Calculated properties

sinoite (Si₂N₂O), boron on the silicon site complexed with boron on the silicon site (B_Si–B_Si), charge -1, spin 1/2, about C1 symmetry, nucleus: O with 1 B at 1.47 Å and 1 Si at 1.61 Å, 2.51 Å from the atom with the most spin | r2SCAN on HSE06 geometries | oxygen-17 quadrupole coupling constant (QCC): -6.46 MHz | integrated spin magnetization in the atom's Voronoi volume: 0.031 electrons